First-principles data

Within r2SCAN+rVV10, vanadium (V, which isn't a vacancy) on Mo's site in 2H-MoTe2 in P63/mmc is found to have a distance from the V atom to its nearest neighbour, Te (charge 0) of 2.67 Å and a displacement of the V atom from the lattice site (charge 0) of 0.06 Å.